Calculated properties

According to DFT-HSE06, an O vacancy with added N near the Al2O3/As-terminated In0.5Ga0.5As(001) interface (depth 1.0 Å into a-Al2O3 above interface 1, the upper In0.5Ga0.5As(001) face with As termination) (remark: one site in one model; shallow levels aren't counted) has a q (E_VBM ≤ E_F ≤ E_CBM, In0.5Ga0.5As) of -1 e.